DFT results

* CaPdAl6 in P4/mmm, biaxial ε∥ = -1.6%, (001) plane: vdW-DF-cx density of states within about 0.2 eV of the Fermi level 0.299 states/eV per atom, mean in-plane stress, positive in tension -1.576 GPa
* PtPdGeSi in Pmn21: DFT (PBEsol) density of states within about 0.2 eV of the Fermi level 0.256 states/eV per atom, shear modulus (Hill average) 63.36 GPa, Young's modulus (Hill average) 168.7 GPa, Poisson's ratio (Hill average) 0.331, longitudinal speed of sound in a polycrystal 4.806 km/s, transverse speed of sound in a polycrystal 2.416 km/s
* Nb5Cu in Cmmm: optPBE-vdW density of states within about 0.2 eV of the Fermi level 1.103 states/eV per atom
* Ga2Al3PN4 in R3m: PBEsol+D3(BJ) density of states within about 0.2 eV of the Fermi level 0.100 states/eV per atom